strontium subnitride in R3̄m, (112̄0)-oriented surface, 9.5 Å thin film by DFT (PBEsol) → work function 2.28 eV
Al₂NP in R3̄m, Ge substitutional on P, 1-in-7 replacement by PBE+D3(BJ) → DOS within ~0.4 eV of E_F 0.198 states/eV per atom
potassium ozonide in I4/mcm, Ba substitutional on K (site 2 of 2), 1-in-8 replacement by PBE+D4 (remark: doubtful) → DOS within ~0.4 eV of E_F 0.650 states/eV per atom
MoWSi₄ in Cmmm, (010)-oriented surface, 11.7 Å thin film by SCAN → DOS within ~0.2 eV of E_F 0.265 states/eV per atom
TiWO₅ in Pmn2₁, (100)-oriented surface, 3.8 Å thin film by DFT (r2SCAN) (remark: doubtful: it includes the strain energy of another functional's geometry) → specific surface energy 0.56 J/m2
In₃GaSe₄ in P3m1, neutral vacant In site (site 2 of 3), 32-atom simulation cell, with respect to the elemental phases by DFT-LDA (remark: doubtful: it includes the strain energy of another functional's geometry) → formation energy 2.36 eV
B2 KCl in Pm-3m, (110) surface, 13.6 Å film by PBE+D4 → EA 1.33 eV [observed: KCl (Fm-3m): electron affinity 0.4 eV]
YSi₂TaO₈ in I4̄m2, neutral vacant O site (site 1 of 2), 36-atom simulation cell, with respect to the elemental phases by DFT (PBE) (remark: doubtful: it includes the strain energy of another functional's geometry) → formation energy 5.40 eV
Sc3In2N5 in R-3m by SevenNet-0 (machine-learned potential) → formation enthalpy -1.06 eV per atom
SiC₇ in P4̄2m, neutral H interstitial defect, biaxial ε_∥ = +0.8% on (001), 32 atoms/cell by PW91 → calculated width of the largest electronic gap close to E_F 1.026 eV, calculated gap between the highest occupied and lowest unoccupied levels 0.323 eV
PdPtTe2 in R3m by DFT (PBEsol) (remark: doubtful) → formation enthalpy -0.26 eV per atom
Sn2PbCdSeTe3 in Pmmm by DFT (r2SCAN) → DOS within ~0.4 eV of E_F 0.097 states/eV per atom